Calculated properties

* Cs2GeMg in Cmcm, elements: metals: r2SCAN minimum site-exchange energy of two unlike atoms 1.05 eV
* CaRh2Sn in Fm-3m, elements: metals: r2SCAN minimum site-exchange energy of two unlike atoms 0.87 eV
* Zr2Co3Sn2 in Pn-3m, elements: metals: r2SCAN minimum site-exchange energy of two unlike atoms 3.02 eV
* Ti4Co7Si4 in R3m: r2SCAN (remark: another defect is cheaper) minimum site-exchange energy of two unlike atoms 2.51 eV
* MnFe3SiSe2Cl2 in P3m1, elements: metals: r2SCAN minimum site-exchange energy of two unlike atoms 0.98 eV
* pseudobrookite Fe2O5Ti, elements: metals: r2SCAN+U minimum site-exchange energy of two unlike atoms 0.14 eV
* Ir2Mn in Cm: r2SCAN minimum site-exchange energy of two unlike atoms 0.21 eV
* Pm5Si3 in I4/mcm, elements: metals: r2SCAN minimum site-exchange energy of two unlike atoms 2.75 eV
* Co2GaNb in Fm-3m, elements: metals: r2SCAN minimum site-exchange energy of two unlike atoms 2.20 eV
* A15 SiW3, elements: metals: r2SCAN minimum site-exchange energy of two unlike atoms 2.05 eV
* half-Heusler AsHfRh, elements: metals: r2SCAN (remark: another defect is cheaper) minimum site-exchange energy of two unlike atoms 5.27 eV
* Fe5Co4 in I4/mmm: r2SCAN minimum site-exchange energy of two unlike atoms 0.09 eV